Computed values

According to GGA-PBEsol, the Ir adatom on Ir/Si-terminated MnP-type IrSi(010) (ideal cut) (remark: the same calculation in r2SCAN missed its lab check on pure metals' adatoms; the perfect crystal would probably distort at 0 K; this ideal face wouldn't be stable in equilibrium; the crystal distorts easily, so it may depend on the cell) has an E$_m$ (∥ [100]) of 1.39 eV.